{"compound": "the reaction CH2C(C)CH* → CH2CCH* + C* on Ru(10-11)", "method": "rev-vdW-DF2", "C-C distance in the transition state (breaking bond) [Å]": 1.83, "magnitude of the transition state's imaginary frequency (rigid slab) [cm-1]": 376, "net Bader charge on the adsorbate in the transition state [e]": -1.04, "zero-point correction to the forward barrier [eV]": -0.05}
{"compound": "reaction cyclo[CCCHCHCH]* → CCHCHCHC* on Al-terminated γ-TiAl(110)", "method": "rev-vdW-DF2", "C-C distance in the transition state (breaking bond) [Å]": 2.02, "magnitude of the transition state's imaginary frequency (rigid slab) [cm-1]": 396, "net Bader charge on the adsorbate in the transition state [e]": -2.65, "zero-point correction to the forward barrier [eV]": -0.05}
{"compound": "dissociation step *CH2CHC(O)CHCCHC → *CH2CHCO + *CHCCHC on the (111) facet of Rh", "method": "rev-vdW-DF2", "C-C distance in the transition state (breaking bond) [Å]": 1.97, "magnitude of the transition state's imaginary frequency (rigid slab) [cm-1]": 551, "net Bader charge on the adsorbate in the transition state [e]": -0.94, "zero-point correction to the forward barrier [eV]": -0.12}
{"compound": "the reaction CHCHCCHCH* → CHCHCCH* + CH* on Mo(110)", "method": "rev-vdW-DF2", "C-C distance in the transition state (breaking bond) [Å]": 1.90, "magnitude of the transition state's imaginary frequency (rigid slab) [cm-1]": 374, "net Bader charge on the adsorbate in the transition state [e]": -2.51, "zero-point correction to the forward barrier [eV]": -0.08}
{"compound": "splitting of surface-bound C2H4 into 2 surface-bound CH2 fragments on silicon-terminated Mo5Si3(110)", "method": "rev-vdW-DF2", "C-C distance in the transition state (breaking bond) [Å]": 2.12, "magnitude of the transition state's imaginary frequency (rigid slab) [cm-1]": 393, "net Bader charge on the adsorbate in the transition state [e]": -1.11, "zero-point correction to the forward barrier [eV]": -0.09}
{"compound": "the reaction C2H5* → CH3* + CH2* on Ir(111)", "method": "rev-vdW-DF2", "C-C distance in the transition state (breaking bond) [Å]": 1.88, "magnitude of the transition state's imaginary frequency (rigid slab) [cm-1]": 552, "net Bader charge on the adsorbate in the transition state [e]": -0.07, "zero-point correction to the forward barrier [eV]": -0.08}
{"compound": "the reaction CHC* → CH* + C* on Ni-terminated δ-Ni2Si(100) (axes b < a < c)", "method": "rev-vdW-DF2", "C-C distance in the transition state (breaking bond) [Å]": 2.15, "magnitude of the transition state's imaginary frequency (rigid slab) [cm-1]": 300, "net Bader charge on the adsorbate in the transition state [e]": -1.52, "zero-point correction to the forward barrier [eV]": -0.06}
{"compound": "CCCCC* dissociation to CCC* + C2* on TaSi2(10-12)-Si", "method": "rev-vdW-DF2", "remark": "the surface itself rearranges", "C-C distance in the transition state (breaking bond) [Å]": 1.89, "magnitude of the transition state's imaginary frequency (rigid slab) [cm-1]": 331, "net Bader charge on the adsorbate in the transition state [e]": -4.48, "zero-point correction to the forward barrier [eV]": -0.05}
{"compound": "CHCHC* ⟶ C2H2* + C* dissociation on the Si-terminated (111) facet of TiSi2 (C54 phase)", "method": "rev-vdW-DF2", "remark": "the saddle has no imaginary mode on a rigid slab", "C-C distance in the transition state (breaking bond) [Å]": 2.97, "net Bader charge on the adsorbate in the transition state [e]": -3.59, "zero-point correction to the forward barrier [eV]": -0.07}
{"compound": "dissociation step *CHCHO → *HCO + *CH on the (110) facet of W", "method": "rev-vdW-DF2", "C-C distance in the transition state (breaking bond) [Å]": 1.95, "magnitude of the transition state's imaginary frequency (rigid slab) [cm-1]": 400, "net Bader charge on the adsorbate in the transition state [e]": -1.69, "zero-point correction to the forward barrier [eV]": -0.05}